According to r2SCAN, Ba$_{4}$Pd$_{2}$Si$_{21}$ (Ama2) has a Bader volume averaged over Ba sites of 25.7 Å^3, a Bader volume averaged over Pd sites of 23.2 Å^3 and a Bader volume averaged over Si sites of 19.6 Å^3.
At the r2SCAN level, Zr2Au2In (P4/mbm) shows a Bader volume averaged over Zr sites of 14.8 Å^3, a Bader volume averaged over Au sites of 25.2 Å^3 and a Bader volume averaged over In sites of 23.1 Å^3.
According to r2SCAN+rVV10, La8AuAs3Te4 (R-3m) has a Bader volume averaged over La sites of 23.9 Å^3, a Bader volume averaged over Au sites of 38.1 Å^3, a Bader volume averaged over As sites of 36.0 Å^3 and a Bader volume averaged over Te sites of 42.4 Å^3.
According to r2SCAN+rVV10, Rb₃Ac₂UTe₆ (C2/m) has a Bader volume averaged over Rb sites of 30.4 Å^3, a Bader volume averaged over Ac sites of 27.8 Å^3, a Bader volume averaged over U sites of 25.3 Å^3 and a Bader volume averaged over Te sites of 54.8 Å^3.